Simulation summary

With HSE, we obtain for CaMo$_{2}$O$_{4}$ (#141) (remark: without LO-TO splitting) a highest Γ-point phonon frequency of 604 1/cm.
Calculations on CsNa$_{2}$BiF$_{6}$ (#146) with HSE (remark: without LO-TO splitting) yield a highest Γ-point phonon frequency of 423 1/cm.
With MEAM (force field), we obtain for CaF2-type PtAl$_{2}$ (-2.4% uniaxial strain along [001]) (remark: without LO-TO splitting) a highest Γ-point phonon frequency of 423 1/cm.
With modified Tersoff (force field), we obtain for Si (#206) (at 6 GPa) (remark: without LO-TO splitting) a highest Γ-point phonon frequency of 571 1/cm. In experiments on Si (diamond, Fd-3m) at ambient pressure, the highest zone-centre phonon is 520.2 cm⁻¹ (single crystal, 298 K, Raman scattering).
With GGA-PBEsol, we obtain for ordered Sc$_{0.5}$Al$_{0.5}$N (#123) (+2.4% biaxial strain in the (001) plane) (remark: without LO-TO splitting) a highest Γ-point phonon frequency of 648 1/cm.
Calculations on Bi2OS2 (P4/nmm) (+1.5% biaxial strain in the (110) plane) with HSE06+D3 (remark: without LO-TO splitting) yield a highest Γ-point phonon frequency of 490 1/cm.
Calculations on GaAl$_{5}$SbAs$_{5}$ (#156) (-4.5% biaxial strain in the (0001) plane) with HSE (remark: without LO-TO splitting) yield a highest Γ-point phonon frequency of 417 1/cm.
Calculations on La$_{2}$NiSn$_{3}$ (#25) with GGA-PBEsol (remark: without LO-TO splitting) yield a highest Γ-point phonon frequency of 265 1/cm.
Calculations on MgCd$_{3}$Zn$_{2}$Se$_{6}$ (#156) (+1.6% biaxial strain in the (11-20) plane) with HSE (remark: without LO-TO splitting) yield a highest Γ-point phonon frequency of 301 1/cm.
Calculations on LuBrI$_{2}$ (#11) with r2SCAN+D3(BJ) (remark: without LO-TO splitting) yield a highest Γ-point phonon frequency of 164 1/cm.
With MACE-MPA-0 (machine-learned potential), we obtain for BaLa$_{2}$SnO$_{6}$ (#146) (remark: without LO-TO splitting) a highest Γ-point phonon frequency of 535 1/cm.
Calculations on ZrCo2P2 (P-3m1) (at 4.5 GPa) with GGA-PBEsol (remark: without LO-TO splitting) yield a highest Γ-point phonon frequency of 433 1/cm.
Calculations on InGaSSe (C2/m) with rVV10 (remark: without LO-TO splitting) yield a highest Γ-point phonon frequency of 286 1/cm.
With PET-OMAD-S (machine-learned potential), we obtain for Ag3Tl2BiO6 (C2/m) (+1.6% biaxial strain in the (100) plane) (remark: without LO-TO splitting) a highest Γ-point phonon frequency of 522 1/cm.
Calculations on ordered Hf$_{0.75}$Zr$_{0.25}$GeSb (#107) (at 1 GPa) with r²SCAN (remark: without LO-TO splitting) yield a highest Γ-point phonon frequency of 219 1/cm.
With SevenNet-l3i5 (machine-learned potential), we obtain for BaIn$_{4}$Ge$_{2}$Si (#123) (remark: without LO-TO splitting) a highest Γ-point phonon frequency of 160 1/cm.